DFT results

At the rVV10 level, monoclinic CaN2Cl2 (C2/m, #12) (+0.8% (001) biaxial strain) (remark: without LO-TO splitting) shows a highest Γ-point phonon frequency of 2311 1/cm.
According to DFT-r2SCAN, trigonal CrNbWN3 (P3m1, #156) (remark: not the ground state; doubtful; without LO-TO splitting) has a highest Γ-point phonon frequency of 601 1/cm.
At the DFT-PBEsol level, RbAlPH (P63mc) (remark: without LO-TO splitting) shows a highest Γ-point phonon frequency of 1658 1/cm.
At the DFT (LDA) level, rhombohedral La2AsTe (R-3m, #166) (+0.5% (11-20) biaxial strain) (remark: without LO-TO splitting) shows a highest Γ-point phonon frequency of 182 1/cm.